Simulation summary

formula & space group & case & theory & remark & result \\
\hline
SrAu$_2$ & Imma & (001) slab, top layer Sr, then 2 Au & r2SCAN & - & outward relaxation of surface Sr atoms relative to the slab center -0.32 Å \\
Sr2MgRhO6 & I4/m & (110) surface, ending in Sr2O2 over O, from the bulk band edges & r2SCAN & - & electron affinity χ 4.24 eV \\
K$_4$Mo$_2$O$_6$S$_2$·3H$_2$O & C2/c & (10$\bar{1}$) slab, top layer half a plane of O, then half a plane of H, half a plane of O, O, H, half a plane of H, MoO, H, half a plane of O and K, from the bulk band edges & HSE06 & - & electron affinity χ 3.53 eV \\
Cs5FeO4 & P21/c & (100) surface, ending in Cs over O and Cs, from the bulk band edges & HSE06 & The ionisation energy lies outside the usual range, so it may be wrong & electron affinity χ -1.06 eV \\
Pt$_3$Ge & I4/mcm & (001) slab, top layer half a plane of Pt, then PtGe & r2SCAN & - & surface formation energy 1.72 J m-2 \\
columbite-type SnO$_2$ & - & $\mathrm{V_{O}}$, in the growth that favours it most & r2SCAN with HSE06 band edges & - & formation energy at the VBM for charge state +2 -3.61 eV \\
alpha-NbPd$_3$ & - & (101) slab, top layer half a plane of Pd, then Pd and Nb & r2SCAN & - & outward relaxation of surface Pd atoms relative to the slab center -0.11 Å \\
Rh$_6$GaAl$_5$ & Cmmm & (021) slab, top layer half a plane of Rh, then Ga and, on the other side, top layer half a plane of Rh, then Al, Rh, Al, Rh, Al, Rh, Al, Rh and Al & r2SCAN & - & average surface energy 2.24 J m-2; average tensile surface stress (τ$_{11}$ + τ$_{22}$)/2 2.3 N/m \\
K$_2$AlF$_5$ & P4/mmm & (101) slab, top layer KF, then 2 F, from the bulk band edges & HSE06 & - & electron affinity χ -0.39 eV \\
Nb$_2$Pd$_3$S$_8$ & Pbam & (110) slab, top layer Pd, then S, S and Nb & r2SCAN & - & surface formation energy 0.18 J m-2 \\
Ti$_3$Sn$_7$O$_{20}$ & Cmmm & $\mathrm{V_{Ti}}$, site 2a at 0 0 0 & r2SCAN with HSE06 band edges & further charges may be stable & FWHM at 300 K of the luminescence from electron capture by a centre of charge -3 0.60 eV \\
wurtzite CdTe & - & $\mathrm{Te_{Cd}}$, in the growth that favours it most & r2SCAN+rVV10 with HSE06 band edges & - & formation energy for E$_F$ in the middle of the band gap 1.42 eV \\
L-SbOF & - & (001) slab, top layer Sb, then O & r2SCAN+rVV10 & - & outward relaxation of surface Sb atoms relative to the slab center -0.11 Å \\
La$_4$Bi$_2$S$_9$ & Pnma & $\mathrm{V_{S}}$, site 4c at 0.5 0.25 0.61 & r2SCAN+rVV10 with HSE06 band edges & further charges may be stable & transition level (+2/0) above E$_v$ 1.13 eV; transition level (+2/0) below E$_c$ 0.58 eV \\
CaHfSiO$_5$ & C2/c & (110) slab, top layer O, then CaSiO, O and O, from the bulk band edges & r2SCAN & - & IP 7.08 eV \\
CdZnGe$_2$P$_4$ & I$\bar{4}$ & $\mathrm{In_{Cd}}$ & HSE06 & - & donor level (+1/0) above E$_v$ 1.82 eV; donor level (+1/0) below E$_c$ 0.02 eV \\